Calculated properties

With scalar-relativistic ωB97M-V, we obtain for an isolated pair of neutral Mo and Rh atoms (lowest electronic state found, head-on collision, by centre-of-mass energy) (remark: not checked against measurements) an internuclear separation at closest approach for E = 1000 eV of 0.683 angstrom and an internuclear separation at closest approach for E = 3000 eV of 0.4843 angstrom.